Computed values

Formula, Space group, System, Functional, Result, measured
ordered In0.5Al0.5P, "P-4m2, no. 115", -3.6% uniaxial strain along [100], GFN1-xTB (tight binding), E_strained − E_unstrained 8.455 meV atom⁻¹; uniaxial tensile stress (negative in compression) -3.220 GPa, -
B1 SrS, -, -, DFT (PBEsol), cell length a 5.968 Å; density 3.739 g/cm³; mean nearest-neighbour (NN) spacing 2.984 Å; avg. distance from Sr to its 6 NNs 2.984 Å, "a = 6.02 Å (298 K), density 3.7 g/cm³ (cubic, 288 K)"